First-principles data

formula & case & theory & remark & core-level Zn 2p binding-energy shift (relative to its element's mean in the defect-free film) [eV] \\
\hline
amorphous InGaZnO4 (cooled at 270 K/ps) & Zn atom (neighbours O at 1.86, 1.88 and 1.89 Å; nearest metal Zn at 3.09 Å; 2.22 Å from the defect) at an O vacancy (charge +2; the missing O was bonded to 1 Ga and 2 Zn; nearest metals Zn at 2.2 Å, Zn at 2.4 Å, Ga at 2.5 Å, Ga at 2.7 Å and Ga at 2.7 Å) & r2SCAN ΔSCF & not checked against measurements; a learned potential made the glass; includes a lasting rearrangement of the glass; without the cell's charged background, about 0.2 eV higher per unit of positive charge & 0.31 \\